Simulation summary

crystal, case, theory, remark, result
5-layer stack of WS2 in AbA CaC AbA BcB CbC stacking, "sites labeled bottom to top, uppercase for anions and lowercase for cations", LDA, not checked against measurements, in-plane lattice parameter a constrained to the monolayer value 3.131 Å; electrostatic potential jump from the vacuum below to the vacuum above -78.0 mV; vertical 2D polarization (up is positive) -0.691 pC/m
a bilayer of α-In2Se3 (fourfold side up) on α-In2Se3 (fourfold side down) sliding from AbBcA BaCcB to AbBcA CbAaC stacking, "at -4% biaxial strain, sites lettered from the bottom, anions in capitals", optB86b-vdW, "not checked against measurements; a layer's own planes slip at some shifts, so it may keep its form only by symmetry", "cell parameter a (kept at the isolated-layer value, including the applied strain) 3.885 Å; change in the vacuum-to-vacuum electric potential difference, top minus bottom -41.3 mV; 2D ferroelectric polarization (half the magnitude of the out-of-plane dipole change per area on switching) 0.183 pC/m"
5-layer stack of H-MoTe2 in AbA BcB CaC AbA BcB stacking, "sites labeled bottom to top, uppercase for anions and lowercase for cations", LDA, not checked against measurements, in-plane lattice parameter a constrained to the monolayer value 3.465 Å; electrostatic potential jump from the vacuum below to the vacuum above -278.4 mV; vertical 2D polarization (up is positive) -2.465 pC/m
6-monolayer-thick MoSe2 film stacked AbA/BcB/AbA/BcB/AbA/BcB from bottom to top, "sites labeled bottom to top, uppercase for anions and lowercase for cations", rev-vdW-DF2, not checked against measurements, in-plane lattice parameter a constrained to the monolayer value 3.294 Å; per-interface interlayer cohesive energy 22.60 meV Å⁻²; electrostatic potential jump from the vacuum below to the vacuum above -55.0 mV; vertical 2D polarization (up is positive) -0.487 pC/m
5-layer stack of MoS2 in AbA CaC BcB AbA BaB stacking, "sites labeled bottom to top, uppercase for anions and lowercase for cations", rev-vdW-DF2, not checked against measurements, in-plane lattice parameter a constrained to the monolayer value 3.163 Å; per-interface interlayer cohesive energy 22.69 meV Å⁻²; electrostatic potential jump from the vacuum below to the vacuum above 189.2 mV; vertical 2D polarization (up is positive) 1.675 pC/m
2D In2S3 monolayer of the α-In2Se3 structure type, "biaxial strain ε = -2%, relaxation started from a polar configuration, tetrahedrally coordinated metal below and octahedrally coordinated metal above", r2SCAN+rVV10, not checked against measurements; another form is lower than the polar one, lattice parameter 3.792 Å; thickness between the outermost atomic planes 6.46 Å; height of the middle anion above the metals' mean 0.364 Å; vertical 2D polarization (up is positive) -14.80 pC/m; change in electrostatic potential from the vacuum below to the vacuum above -1.671 V; mean in-plane 2D stress (positive if tensile) -2.60 N/m
CuInP2S6-structured CuInP2S6 in the monolayer limit, "biaxially strained by -4%, optimized starting from a polar structure, up-polarized", GGA-PBEsol, not checked against measurements, lattice parameter 5.806 Å; thickness between the outermost atomic planes 3.43 Å; vertical 2D polarization (up is positive) 3.630 pC/m; change in electrostatic potential from the vacuum below to the vacuum above 0.410 V; mean in-plane 2D stress (positive if tensile) -4.84 N/m
a 5-layer stack of WSe2 in AbA BcB AbA BcB CaC stacking, "sites lettered from the bottom, anions in capitals", optB86b-vdW, not checked against measurements, in-plane lattice parameter a constrained to the monolayer value 3.297 Å; per-interface interlayer cohesive energy 24.83 meV Å⁻²; electrostatic potential jump from the vacuum below to the vacuum above -101.7 mV; vertical 2D polarization (up is positive) -0.900 pC/m
a parallel bilayer of BN sliding from Ab Bc to Ab Ca stacking, "at +2% biaxial strain, sites lettered from the bottom, anions in capitals", optB86b-vdW, not checked against measurements, "cell parameter a (kept at the isolated-layer value, including the applied strain) 2.560 Å; change in the vacuum-to-vacuum electric potential difference, top minus bottom -308.0 mV; 2D ferroelectric polarization (half the magnitude of the out-of-plane dipole change per area on switching) 1.364 pC/m; monolayer (1L) 2D stiffness C11 253.7 N/m; monolayer (1L) 2D stiffness C12 42.3 N/m"
MoSe2/WSe2/MoSe2 trilayer with a 3R-type lower interface and a 2H-type upper interface (AbA BcB CbC), "stacking sequence read from the bottom up, capital letters denote anions, lattice-matched by strain", rev-vdW-DF2, not checked against measurements, lattice parameter 3.296 Å; per-interface interlayer cohesive energy 22.67 meV Å⁻²; electrostatic potential jump from the vacuum below to the vacuum above -52.9 mV; vertical 2D polarization (up is positive) -0.468 pC/m
a parallel bilayer of InSe sliding from AbbA BccB to AbbA CaaC stacking, "under a vertical pressure of 4 GPa, sites lettered from the bottom, anions in capitals", rev-vdW-DF2, not checked against measurements, "in-plane lattice parameter a constrained to the monolayer value 4.035 Å; change in the vacuum-to-vacuum electric potential difference, top minus bottom 27.2 mV; 2D ferroelectric polarization (half the magnitude of the out-of-plane dipole change per area on switching) 0.120 pC/m; monolayer (1L) 2D stiffness C11 51.9 N/m; monolayer (1L) 2D stiffness C12 13.9 N/m"
antiparallel SnS2 homobilayer switching from AbC AcB to AbC BaC stacking by interlayer sliding, "under -2% biaxial strain, stacking listed bottom to top, anions in uppercase", r2SCAN+rVV10, not checked against measurements, "cell parameter a (kept at the isolated-layer value, including the applied strain) 3.582 Å; change in the vacuum-to-vacuum electric potential difference, top minus bottom -4.2 mV; 2D ferroelectric polarization (half the magnitude of the out-of-plane dipole change per area on switching) 0.019 pC/m; binding energy between the layers 15.77 meV Å⁻²; E_barrier for interlayer sliding 14.45 meV per unit cell; sliding energy barrier per unit area 1.300 meV Å⁻²"
"PtSe2 on SnS2 (antiparallel heterobilayer, AbC AcB → AbC BaC sliding)", "stacking sequence read from the bottom up, capital letters denote anions, lattice-matched by strain", rev-vdW-DF2, not checked against measurements, "lattice parameter 3.695 Å; change in the vacuum-to-vacuum electric potential difference, top minus bottom -227.6 mV; 2D ferroelectric polarization (half the magnitude of the out-of-plane dipole change per area on switching) 1.008 pC/m"
a bilayer of α-In2Se3-type Ga2Se3 (fourfold side up) on α-In2Se3-type Ga2Se3 (fourfold side down) sliding from AbBcA BaCcB to AbBcA CbAaC stacking, "sites lettered from the bottom, anions in capitals", rev-vdW-DF2, not checked against measurements, "in-plane lattice parameter a constrained to the monolayer value 3.808 Å; change in the vacuum-to-vacuum electric potential difference, top minus bottom -108.5 mV; 2D ferroelectric polarization (half the magnitude of the out-of-plane dipole change per area on switching) 0.480 pC/m; monolayer (1L) 2D stiffness C11 83.9 N/m; monolayer (1L) 2D stiffness C12 37.5 N/m"
bilayer of H-WSTe (Te-W-S from the bottom) on MoSe2 sliding from AbA BcB to AbA CaC stacking, "stacking sequence read from the bottom up, capital letters denote anions, lattice-matched by strain", optB86b-vdW, not checked against measurements, "lattice parameter 3.317 Å; change in the vacuum-to-vacuum electric potential difference, top minus bottom 75.8 mV; 2D ferroelectric polarization (half the magnitude of the out-of-plane dipole change per area on switching) 0.335 pC/m"
bilayer of α-In2Se3-type Ga2S3 (fourfold side down) sliding from AbBcA BcCaB to AbBcA CaAbC stacking, "sites labeled bottom to top, uppercase for anions and lowercase for cations", rev-vdW-DF2, not checked against measurements, "in-plane lattice parameter a constrained to the monolayer value 3.616 Å; change in the vacuum-to-vacuum electric potential difference, top minus bottom -23.5 mV; 2D ferroelectric polarization (half the magnitude of the out-of-plane dipole change per area on switching) 0.104 pC/m"
antiparallel bilayer of WS2 on MoS2 sliding from AbA BaB to AbA CbC stacking, "stacking sequence read from the bottom up, capital letters denote anions, lattice-matched by strain", rev-vdW-DF2, not checked against measurements, "lattice parameter 3.167 Å; change in the vacuum-to-vacuum electric potential difference, top minus bottom -0.9 mV; 2D ferroelectric polarization (half the magnitude of the out-of-plane dipole change per area on switching) 0.004 pC/m"
1L HfSe2 sliding on 1L ZrSe2 in parallel orientation from AbC-AbC to AbC-BcA stacking, "stacking sequence read from the bottom up, capital letters denote anions, lattice-matched by strain", r2SCAN+rVV10, not checked against measurements, "lattice parameter 3.769 Å; in-plane biaxial strain of the ZrSe2 layer -0.59 %; in-plane biaxial strain of the HfSe2 layer 0.55 %; change in the vacuum-to-vacuum electric potential difference, top minus bottom -20.0 mV; 2D ferroelectric polarization (half the magnitude of the out-of-plane dipole change per area on switching) 0.088 pC/m; interlayer binding energy (in AbC AbC stacking) 17.71 meV/Å²"
"SnS2-on-GaS bilayer (parallel, AbbA BcA → AbbA CaB sliding)", "stacking sequence read from the bottom up, capital letters denote anions, lattice-matched by strain", r2SCAN+rVV10, not checked against measurements, "lattice parameter 3.612 Å; in-plane biaxial strain of the GaS layer 1.01 %; in-plane biaxial strain of the SnS2 layer -1.17 %; change in the vacuum-to-vacuum electric potential difference, top minus bottom 31.8 mV; 2D ferroelectric polarization (half the magnitude of the out-of-plane dipole change per area on switching) 0.141 pC/m; interlayer binding energy (in AbbA BcA stacking) 15.39 meV/Å²"
3-layer stack of MoSi2N4 in AbBcBbA BcCaCcB CaAbAaC stacking, "sites labeled bottom to top, uppercase for anions and lowercase for cations", r2SCAN+rVV10, -, in-plane lattice parameter a constrained to the monolayer value 2.891 Å
antiparallel PtS2 homobilayer switching from AbC AcB to AbC BaC stacking by interlayer sliding, "under -2% biaxial strain, stacking listed bottom to top, anions in uppercase", rev-vdW-DF2, not checked against measurements, "cell parameter a (kept at the isolated-layer value, including the applied strain) 3.476 Å; change in the vacuum-to-vacuum electric potential difference, top minus bottom -200.4 mV; 2D ferroelectric polarization (half the magnitude of the out-of-plane dipole change per area on switching) 0.887 pC/m; monolayer (1L) 2D stiffness C11 89.7 N/m; monolayer (1L) 2D stiffness C12 29.0 N/m"